Mg2Si [Fm-3m], (111) surface, 7.3 Å film by RPBE → ionization energy 3.31 eV
ordered Cd0.5Zn0.5O (11-20) [R3m], thickness t = 5.1 Å by PBEsol → ionization energy 5.73 eV
CGeSi2 (100) [Pmn21], thickness t = 6.5 Å by PBEsol → ionization energy 4.96 eV
BaBi4O8Sr, freestanding sheet by PBE (remark: doubtful) → ionization energy 4.88 eV
CdCl4Ni [C2/m], freestanding sheet, 2L by r2SCAN+rVV10 → ionization energy 7.76 eV
Ga3Te2Se, neutral Ga vacancy (site 6 of 6) in a sheet, 36-atom cell by PBEsol (remark: doubtful) → ionization energy 5.14 eV
GaIn2P3 (11-20) [P3m1], thickness t = 8.1 Å by LDA → ionization energy 5.46 eV
Pb3SSeTe [P3m1], (11-20) surface, 6.5 Å film by HSE06@PBE → ionization energy 4.79 eV